Calculated properties

compound	space group	functional	specific heat capacity at constant volume c_V (T = 298 K) [J/(g K)]
CdC2H3PO3·H2O	Pmn21	r2SCAN+rVV10	0.703